When PtCu3Al4 in P4/mmm (+1.5% biaxial strain in the (001) plane) is calculated with PBEsol, the strain along the (001) plane normal is -1.683 %.

We ran PBEsol on CuO₆Pb₂Tl₂ in I4/mmm (remark: doubtful: it includes the strain energy of another functional's geometry) and found that its formation energy from the elements is -0.80 eV/atom.